{"compound": "bare TiN(100) versus amorphous SiO2 with 4.1 OH per nm²", "system": "initial uptake of tricarbonyl(trimethylenemethane)ruthenium after the inhibitor butylphosphonic acid (100 Pa; a full layer wherever it stays), precursor at 10 Pa", "method": "transition-state theory on optB88-vdW//r2SCAN+rVV10 (no better than guessing on published processes)", "remark": "r2SCAN+rVV10 missed its lab check on sticking probabilities; first steps on ideal surfaces, not a film's selectivity; one patch of a glass that a learned potential made; the reference surface relaxed to a lower form; the slab has a lower form; this approach missed its lab check on selectivity; uptake on SiO2 may be too high; uptake on TiN(100) may be too low", "log10 of the uptake rate on TiN(100) over that on SiO2 (150 °C)": -95.4, "log10 of the uptake rate on TiN(100) over that on SiO2 (250 °C)": -77.3, "log10 of the uptake rate on TiN(100) over that on SiO2 (350 °C)": -65.0}